| Crystal | Symmetry | System | Functional | Remark | Result |
|---|---|---|---|---|---|
| monoclinic Li$_3$BN$_2$ | - | antisite N on the B sublattice | r2SCAN with HSE06 band edges | - | unpaired electrons (charge -4) 0.00 |
| ZrF4 | P21/c | Cl on F's site, site 4e at 0.14 0.66 0.52 | r2SCAN with HSE06 band edges | further charges may be stable | unpaired electrons (charge +4) 0.00; unpaired electrons (charge +2) 0.00; unpaired electrons (charge +1) 1; unpaired electrons (charge 0) 0.00 |
| BaCO3 | Pmmn | interstitial Cu | r2SCAN with HSE06 band edges | further charges may be stable | unpaired electrons (charge +2) 1; unpaired electrons (charge +1) 0.00; unpaired electrons (charge -1) 0.00 |
| M-LiTa$_3$O$_8$ | - | Ta self-interstitial | r2SCAN with HSE06 band edges | further charges may be stable | unpaired electrons (charge +5) 0.00; unpaired electrons (charge +3) 0.00; unpaired electrons (charge +2) 1; unpaired electrons (charge +1) 0.00 |
| Sr$_2$ZnS$_3$ | Pnma, No. 62 | vacancy on the S sublattice, crystallographic site 4c, frac. coords. [0.37, 0.25, 0.57] | r2SCAN with HSE06 band edges | further charges may be stable | unpaired electrons (charge +2) 0.00; unpaired electrons (charge +1) 1; unpaired electrons (charge 0) 0.00 |
| CaZnOS | P6$_3$mc, No. 186 | N substitutional on O | r2SCAN with HSE06 band edges | - | unpaired electrons (charge +1) 2; unpaired electrons (charge 0) 1; unpaired electrons (charge -1) 0.00 |
| K$_3$Ag$_3$As$_2$ | R$\bar{3}$m, No. 166 | vacancy on the Ag sublattice | r2SCAN+rVV10 with HSE06 band edges | - | unpaired electrons (charge +1) 0.00; unpaired electrons (charge 0) 1; unpaired electrons (charge -1) 0.00 |
| Sr$_3$In$_2$P$_4$ | Pnnm, No. 58 | vacancy on the In sublattice | r2SCAN+rVV10 with HSE06 band edges | - | unpaired electrons (charge +2) 1; unpaired electrons (charge +1) 0.00; unpaired electrons (charge -3) 0.00 |
| zinc-blende CdTe | - | antisite Te on the Cd sublattice | r2SCAN+rVV10 with HSE06 band edges | - | unpaired electrons (charge +2) 0.00; unpaired electrons (charge +1) 1; unpaired electrons (charge 0) 0.00; unpaired electrons (charge -1) 1; unpaired electrons (charge -2) 0.00 |
| NASICON-type NaHf$_2$(AsO$_4$)$_3$ | - | Mo substitutional on As | r2SCAN with HSE06 band edges | - | unpaired electrons (charge +1) 0.00; unpaired electrons (charge 0) 1; unpaired electrons (charge -1) 2 |
| Li$_4$Ta$_3$NbO$_{12}$ | R3, No. 146 | Eu substitutional on Li, Wyckoff position 3a (0, 0, 0) | r2SCAN with HSE06 band edges | further charges may be stable | unpaired electrons (charge +3) 5; unpaired electrons (charge +2) 6; unpaired electrons (charge +1) 7 |
| orthorhombic CaGeO$_3$ perovskite | - | antisite Ca on the Ge sublattice | r2SCAN with HSE06 band edges | further charges may be stable | unpaired electrons (charge -1) 1; unpaired electrons (charge -2) 0.00 |
| skutterudite CoAs3 | Im-3 | O on As's site | r2SCAN with HSE06 band edges | further charges may be stable | unpaired electrons (charge 0) 1; unpaired electrons (charge -1) 2 |
| AgGeSbO5 | C2/c | Al on Ge's site | r2SCAN with HSE06 band edges | further charges may be stable | unpaired electrons (charge 0) 1; unpaired electrons (charge -1) 0.00 |
| KNaLaNbO$_5$ | P4/nmm, No. 129 | W substitutional on Nb | r2SCAN with HSE06 band edges | - | unpaired electrons (charge +1) 0.00; unpaired electrons (charge 0) 1 |
| CuAlGeS$_4$ | I$\bar{4}$, No. 82 | antisite Cu on the Al sublattice | r2SCAN with HSE06 band edges | - | unpaired electrons (charge 0) 2; unpaired electrons (charge -1) 1; unpaired electrons (charge -2) 0.00 |